Simulation summary

| Compound | Symmetry | System | Theory | Work function [eV] |
|---|---|---|---|---|
| Cr2N3Zn | Immm | (001) slab | r2SCAN | 4.24 |